{"compound": "Ag2HgGeTeSSe2", "space_group": "P1", "method": "mBJ", "CBM effective mass [m_0]": 0.14}
{"compound": "Na2AuBi", "space_group": "Cmcm", "method": "DFT (r2SCAN)", "volume per atom [Å^3/atom]": 27}